According to PBEsol on HSE06 geometries, the Be–O complex (Be_Ga–O_As) in ZB gallium arsenide (charge -1, spin 1/2, about Cs symmetry, nucleus: As with 4 Ga at 2.44 to 2.46 Å, 2.46 Å from the atom with the most spin, mean of 2 alike) (remark: this charge is never the stable one; the isotropic part lacks core polarization; in a test radical the isotropic part was over 25% off the all-electron value) has a ⁷⁵As isotropic hyperfine coupling constant a_iso of 68.7 MHz and a ⁷⁵As anisotropic hyperfine constant b (A∥ = a + 2b) of 11.7 MHz.